Calculated properties

Compound, Space group, System, Method, Remark, Result
NiYB4, I4/mmm, r2SCAN-optimized geometry, HSE06 + Boltzmann transport with a constant mean free path, the same calculation in r2SCAN missed its lab check, "295 K Hall concentration (unsigned, from the mean Hall coefficient) 1.29 ×10²² cm⁻³; Hall mobility per nm of mean free path at 295 K 2.15 cm²/Vs"
alpha-quartz SiO2, -, "Sb_Si center, spin-polarized, total moment 1 μB at charge state 0 and 0 μB at charge state -1, not the lowest-energy structure but a metastable one at charge state 0", DD-r²SCAN, such values missed their lab check, "vertical optical emission energy, conduction band to defect, charge 0 before capture 2.99 eV; vertical photoionisation energy for electron release from charge state -1 6.18 eV; vertical emission energy for radiative hole capture at charge state -1 4.40 eV; Franck-Condon photoionization energy for hole release from charge 0 7.59 eV"
reaction CCHCHCCCHO* + O* → CCHCHCCCO* + OH* on the Rh(211) surface, -, -, harmonic transition-state theory on optB88-vdW//rev-vdW-DF2, the same calculation in rev-vdW-DF2 missed its lab check on barriers, "log10 of the forward rate constant in site⁻¹ s⁻¹ at 200 °C and unit coverages 0.1; log10 of the forward rate constant in site⁻¹ s⁻¹ at 300 °C and unit coverages 2.4; log10 of the forward rate constant in site⁻¹ s⁻¹ at 400 °C and unit coverages 4.0; 300 °C reverse rate constant per site at unit coverages, log10(k/s⁻¹) 2.2"
a free-standing (110) film of 8 cation layers cut from monoclinic (P21/c) Hf0.5Zr0.5O2, -, "Hf and Zr in alternate planes, at -1.5% biaxial strain, bare", r²SCAN+rVV10, not checked against measurements, average bond length d_avg of O coordinated to 2 metal atoms at the surface with lower E_vac 1.98 Å; mean net Bader charge of O with 2 nearest-neighbor cations at the face with the lower E_vac -1.24 e; average bond length d_avg of O coordinated to 3 metal atoms at the surface with lower E_vac 2.10 Å; mean net Bader charge of O with 3 nearest-neighbor cations at the face with the lower E_vac -1.31 e